Ta₃YO₉ (Pmc2₁) by r2SCAN → density 7.52 g/cm³, energy above competing phases 21 meV/atom, cohesive energy 7.41 eV/atom
strontium pyrotantalate (Pnnm) by r2SCAN → density 6.78 g/cm³, cohesive energy 6.89 eV/atom
PbPd₅RhMg₅ (P4/nmm) by r2SCAN → density 8.22 g/cm³, energy above competing phases 47 meV/atom, cohesive energy 3.69 eV/atom, states at Fermi level 0.49 per eV per atom
Ta₂Zr₂LiC₃O₂ (P3m1) by r2SCAN → density 8.80 g/cm³, energy above competing phases 46 meV/atom, cohesive energy 7.40 eV/atom, states at Fermi level 0.27 per eV per atom
Sc5Pt26Te10 (I-4) by r2SCAN → density 12.89 g/cm³, energy above competing phases 25 meV/atom, cohesive energy 5.37 eV/atom, states at Fermi level 0.42 per eV per atom
LiBi3O3SICl (P21/m) by r2SCAN+rVV10 → density 7.27 g/cm³, cohesive energy 3.64 eV/atom
Al₅Cd₂LiTe₁₀ (I4̄) by r2SCAN+rVV10 → density 4.77 g/cm³, energy above competing phases 8 meV/atom, cohesive energy 3.28 eV/atom
GaNi₄Y (Cmmm) by r2SCAN → density 7.90 g/cm³, energy above competing phases -28 meV/atom, cohesive energy 4.73 eV/atom, states at Fermi level 0.47 per eV per atom